Simulation summary

Calculations on TiAgAl2 in P4mm, #99 with MS-B86bl (remark: doubtful: it includes the strain energy of another functional's geometry) yield a formation energy per atom of -0.1 eV/atom.
Calculations on SnCSi6 in I2_12_12_1, #24 with PBEsol yield a formation energy per atom of 0.2 eV/atom.
Calculations on SrIrRh2Ga4 in R-3m, #166 with HSE06 (remark: doubtful: it includes the strain energy of another functional's geometry) yield a formation energy per atom of -0.7 eV/atom.
With HSE06, we obtain for Ba2SnBiO6 in Fm-3m (remark: doubtful: it includes the strain energy of another functional's geometry) a formation energy per atom of -2.0 eV/atom.